1. monoclinic HfO2, interstitial Hf (Hf(i)), charge +3, spin 1/2, about C1 symmetry, nucleus: Hf with 7 O at 2.02 to 2.38 Å and 1 Hf at 2.56 Å, part of the defect and with the most spin: PBEsol on HSE06 geometries (remark: hardly checked against measurements for such a metal; the orbital term is left out, and may be large; the isotropic part lacks core polarization) Hf-177 isotropic HFCC 2.60 MHz, ¹⁷⁷Hf anisotropic hyperfine parameter b (A∥ = a + 2b) 14.4 MHz